First-principles data

HSE06 gives an As dangling bond (backed by one Al, one Ga and one In) with added Cl near the interface of Al2O3 on As-terminated In0.5Ga0.5As(001) (0.8 Å into the In0.5Ga0.5As from interface 2, the lower As-terminated (001) face of In0.5Ga0.5As against Al2O3) (remark: one site in one model; the passivant doesn't stay bonded at the defect; the defect moves or rebonds away from this site; this method missed its lab check) an isotropic part of the 75As hyperfine tensor at the atom with the largest spin, charge state -1 of 49.8 MHz.